Simulation summary

With DFT (PBEsol), we obtain for WCoNi2 [#216] a volume of 11.6 Å³ per atom. Calculations on Y5GaN6 [#187] with DFT (r2SCAN) yield a volume of 16.3 Å³ per atom. With DFT (PBEsol), we obtain for Au4InSb [F-43m] (at 2 GPa) a lattice constant a of 7.809 Å, a density of 14.29 g/cm³, a mean distance to the nearest neighbour of 2.920 Å, a shortest distance from Sb to its first shell of neighbours of 3.238 Å, a longest distance from Sb to its first shell of neighbours of 3.382 Å and a change in volume of -1.585 %. With hybrid DFT (HSE06), we obtain for B2AsSb [P-4m2] (+1% biaxial strain in the (001) plane) a calculated smallest direct gap of 1.514 eV.